First-principles data

compound & symmetry & method & field gradient Vzz (Pt) [×10²¹ V/m²] & field gradient's asymmetry (Pt) \\
\hline
Sc$_4$RuPt$_2$ & R-3m & DFT-r2SCAN & -4.67 & 0.00 \\